First-principles data

Formula	Space group	Functional	Energy relative to the rutile structure [meV/atom]
SiO2	I41/amd	MACE-MPA-0 (machine-learned potential)	59.75
anatase-type SnO2	-	PET-OMAD-S (machine-learned potential)	76.81